Simulation summary

compound & space group & system & method & surface energy σ [J/m^2] \\
\hline
IrRuBaGe2 & I-4m2, No. 119 & (100) surface, 17.1 Å thick film & DFT (r2SCAN) & 1.5 \\